DFT results

Q: What does PET-MAD-S 1.6 (machine-learned potential) give for Ba₄BiSb (space group #107) (-0.8% biaxial strain parallel to (001))?
A: The volume is 43.1 Å³/atom.

Q: What does PBE+U give for Mn₂Fe₂Nb₂O₉ (space group #165)?
A: The volume is 11.9 Å³/atom.